First-principles data

formula  symmetry  method  result
tetragonal Sc₃MnPt₄  P4/mmm, no. 123  r2SCAN  enthalpy of formation -1.15 eV/atom
tetragonal WPd₆Ag  P4/mmm, no. 123  r2SCAN  imaginary dielectric function ε_2 (interband only) at 0.5 eV 35; imaginary dielectric function ε_2 (interband only) at 0.75 eV 47; imaginary dielectric function ε_2 (interband only) at 1 eV 48; imaginary dielectric function ε_2 (interband only) at 1.25 eV 52; imaginary dielectric function ε_2 (interband only) at 1.5 eV 48; imaginary dielectric function ε_2 (interband only) at 2 eV 41
hexagonal Ag₂InGa₂  P6₃/mmc, no. 194  r2SCAN  mean Bader effective charge Q_B of Ag -0.47 e; mean Bader effective charge Q_B of In 0.52 e; mean Bader effective charge Q_B of Ga 0.21 e
monoclinic Tl₂CeCl₆  P2₁/c, no. 14  HSE06  theoretical band-gap energy 2.58 eV